Task: estimate the r2SCAN with HSE06 band edges result for Ce on Li's site in Li3BS3 (Pnma) (site 8d at 0.17 0.51 0.6, in the growth that favours it most).
Answer: formation energy ΔEf with the Fermi level at the center of the bandgap 2.65 eV